First-principles data

formula	symmetry	case	method	remark	E_b of interstitial B to the vacancy (no ZPE, E_b > 0 for attraction) [eV]	ZPE-corrected binding energy of interstitial boron to the vacancy (positive for attraction) [eV]
AlOs	Pm-3m	B at a vacancy trap on the Al sublattice, B coordinated by 8 Os and 6 Al	r2SCAN	not checked against measurements; the lone vacancy reconstructs, with one Os atom moved from its own site to a site of Al	2.03	2.13